Calculated properties

According to r²SCAN, ordered Sr0.25Ca0.75O [Pm-3m] has a Ca–O nearest-neighbor distance of 2.45 angstrom and a Sr–O nearest-neighbor distance of 2.45 angstrom. According to r²SCAN, CuAlTe2 [Pm] has a powder d_eff of 19.5 pm/V, a d_max for E(2ω) ∥ E(ω) of 35.8 pm/V and a Miller coefficient of 0.066 pm/V. According to r²SCAN+U+rVV10, MoO(PO4) [P4/n] (at 600 K) has a median speed of the phonons responsible for heat conduction along the hardest heat-flow direction of 2.1 km/s and a median lifetime of phonons carrying heat along the worst-conducting direction of 4.1 ps. According to r²SCAN, Ca3Al3SbSi2O14 [P321] has a thermal expansion coefficient along the a axis at 300 K of 8.3 10⁻⁶/K, a thermal expansion coefficient along the b axis at 300 K of 8.3 10⁻⁶/K and an αc(300 K) of 5.7 10⁻⁶/K. At the r²SCAN level, KHC4O4Cl2 [P1] (remark: signs depend on the cell's orientation) shows a piezoelectric coefficient d21 of -1.1 pC/N, a piezoelectric coefficient d22 of -0.5 pC/N, a piezoelectric coefficient d23 of 3.2 pC/N, a piezoelectric coefficient d24 of 0.2 pC/N, a piezoelectric coefficient d25 of -1.8 pC/N and a piezoelectric coefficient d26 of 3.2 pC/N. According to r²SCAN, Ba2YCu3O7 [Pmmm] has an rms atomic displacement of barium per Cartesian direction at 298 K of 0.078 angstrom, an rms atomic displacement of yttrium per Cartesian direction at 298 K of 0.068 angstrom, an rms atomic displacement of copper per Cartesian direction at 298 K of 0.073 angstrom and an rms atomic displacement of oxygen per Cartesian direction at 298 K of 0.093 angstrom. According to HSE06, yavapaiite-type BaGe(PO4)2 [C2/m] has an ε_inf of 2.74, a refractive index (RI) of 1.66, a Δn of 0.031, an electronic zero-frequency reflectivity R(0) of 0.061 and an electronic polarizability of 13.7 Å³ per formula unit. According to r²SCAN, SnCN2 [P63/mmc] (remark: has imaginary modes; without LO-TO splitting) has an ω_max(Γ) of 2138 cm^-1. According to HSE06+SOC, free holes in Li4P2S6 [P-3m1] has a S (600 K, doping 1e+18 cm⁻³) of 618 uV/K, a S (600 K, doping 1e+19 cm⁻³) of 420 uV/K, a S (600 K, doping 1e+20 cm⁻³) of 228 uV/K and a S (600 K, doping 1e+21 cm⁻³) of 72 uV/K. According to r²SCAN, melilite-type Y2Be2SiO7 (temp. 600 K) has a lattice thermal conductivity (kL) of 4.1 W/m·K, a κL (isotopically pure) of 4.1 W/m·K, a lattice thermal conductivity κL for 100 nm grains of 3.2 W/m·K, a thermal diffusivity due to phonons of 1.2 mm²/s, an isochoric heat capacity per unit volume of 3.44 MJ/(m³ K) and a heat-capacity-weighted anharmonic linewidth (% of frequency) of 3.4. At the r²SCAN level, Mg2ZnSb2 [P3m1] shows an rms atomic displacement of magnesium per Cartesian direction at 298 K of 0.149 angstrom, an rms atomic displacement of zinc per Cartesian direction at 298 K of 0.145 angstrom and an rms atomic displacement of antimony per Cartesian direction at 298 K of 0.131 angstrom. According to r²SCAN+U, 2H-BaNiO3 [P63/mmc] has a spontaneous polarization of 0.0 μC cm⁻². According to r²SCAN+rVV10, Sr2HfS4 [Pbam] (temp. 300 K) has a size of cubic forces relative to harmonic forces in per cent for classical thermal motion of 18, a % of heat-carrying phonon scattering from 4ph processes of 12 and a 100 × κC/(κP + κC) of 8. At the r²SCAN+rVV10 level, KPb2I5 [I4/mcm] shows a u_rms of K along c at 298 K of 0.203 angstrom, a root-mean-square displacement of potassium perpendicular to the c axis at 298 K of 0.207 angstrom, a u_rms of Pb along c at 298 K of 0.198 angstrom, a root-mean-square displacement of lead perpendicular to the c axis at 298 K of 0.174 angstrom, a u_rms of I along c at 298 K of 0.169 angstrom and a root-mean-square displacement of iodine perpendicular to the c axis at 298 K of 0.157 angstrom. At the r²SCAN level, ε-Tm2S3 (temp. 300 K) shows a lattice thermal conductivity (kL) of 6.2 W/m·K, a κL (isotopically pure) of 6.2 W/m·K, a lattice thermal conductivity κL for 100 nm grains of 3.1 W/m·K, a thermal diffusivity due to phonons of 3.9 mm²/s, an isochoric heat capacity per unit volume of 1.59 MJ/(m³ K) and a heat-capacity-weighted anharmonic linewidth (% of frequency) of 1.8. According to HSE06+SOC, mobile electrons in K3Cu3As2 [R-3m] has a S (300 K, doping 1e+18 cm⁻³) of -509 uV/K, a S (300 K, doping 1e+19 cm⁻³) of -313 uV/K, a S (300 K, doping 1e+20 cm⁻³) of -141 uV/K and a S (300 K, doping 1e+21 cm⁻³) of -44 uV/K.